DFT results

A (101̄3) slab of SrNi₂Ge (No. 194) (spin-unpolarized) was studied in DFT-r2SCAN, where its surface energy equals 1.19 J/m². A (010) slab of TlCuHfS₃ (No. 63) was studied in DFT-r2SCAN, where its surface energy equals 0.18 J/m². Within DFT-r2SCAN, a (104̄) slab of Hg₃V₂O₆ (No. 14) is found to have a surface energy of 0.24 J/m². Within DFT-r2SCAN, a (107) slab of Ni₂Be₆Si (No. 141) (spin-unpolarized) is found to have a surface energy of 2.14 J/m². Within DFT-r2SCAN, a (210) slab of CsAuSi₂Br₆ (No. 205) is found to have a surface energy of 0.08 J/m². A (111) slab of ZnVN₂ (No. 122) was studied in DFT-r2SCAN, where its surface energy equals 1.42 J/m². Within r2SCAN+D4, a (0001) slab of W₂Si₃As₃SeS₃ (No. 146) is found to have a surface energy of 0.12 J/m². Within r2SCAN+rVV10, a (210) slab of ZnIn₂SnN₄ (No. 31) is found to have a surface energy of 1.69 J/m². A (110) slab of HgP₂ (No. 33) was studied in DFT-r2SCAN, where its surface energy equals 0.36 J/m². A (102̄) slab of AgC₂N₃ (silver(I) dicyanamide) (No. 11) was studied in r2SCAN+rVV10, where its surface energy equals 0.21 J/m². Within r2SCAN+rVV10, the (211) surface of BeSiSb2 (I-42d) (remark: may be polar) is found to have a surface energy of 1.01 J/m². Within r2SCAN+U+rVV10, a (100) slab of AlWO₄ (No. 12) is found to have a surface energy of 2.00 J/m². A (310) slab of NbPO₂N₂ (No. 109) was studied in DFT-r2SCAN, where its surface energy equals 1.09 J/m². Within DFT-r2SCAN, a (101) slab of Sr₃W₂O₇ (No. 139) (remark: perhaps lowered by a distortion) is found to have a surface energy of 1.14 J/m². Within DFT-r2SCAN, a (100) slab of CuP₂ (copper diphosphide) (No. 14) is found to have a surface energy of 0.51 J/m². Within r2SCAN+rVV10, a (0001) slab of Sb₆Te₁₃ (No. 166) is found to have a surface energy of 0.18 J/m².